ScPt7Si2 in I4/mmm was studied in DFT (r2SCAN), where its formation energy per atom equals -0.9 eV atom⁻¹.

CuRu3O12 in R3c was studied in r2SCAN+U, where its formation energy per atom equals -0.8 eV atom⁻¹.